| Crystal | Case | Theory | Remark | Gain of s electrons in the atom's sphere (relative to the same atom without the defect) |
|---|---|---|---|---|
| a-InGaZnO4 | Zn atom (with a share of the trapped electrons; neighbours O at 1.99, 2.02, 2.04 and 2.19 Å; nearest metal In at 2.73 Å; 2.15 Å from the defect) at an O vacancy (charge 0; the missing O was bonded to 2 In, 1 Ga and 1 Zn; nearest metals In at 2.1 Å, Zn at 2.2 Å, In at 2.3 Å, Ga at 2.4 Å and Zn at 3.3 Å) | DFT-r2SCAN | a learned potential made the glass | 0.05 |